compound  case  theory  remark  shortest pseudocubic lattice parameter [Å]  bpc (apc ≤ bpc ≤ cpc) [Å]  length of the longest pseudocubic cell edge [Å]
Ba-substituted Pbca Hf0.5Zr0.5O2 (antipolar orthorhombic), Ba/(all cations) = 3.12%, compensating O vacancy site fraction = 1.56%  Zr16Hf15BaO63 SQS supercell, one configuration, matched to the polar phase's (001) plane at -1% biaxial strain, own lowest-energy orientation  r2SCAN  not checked against measurements  5.004  5.137  5.235
monoclinic P21/c HfO2 with 6.25% cation-site Ag doping and 4.69% of O sites vacant for charge compensation  cell and ions relaxed to zero stress, single Hf30Ag2O61 SQS cell  LDA  not checked against measurements  5.058  5.130  5.239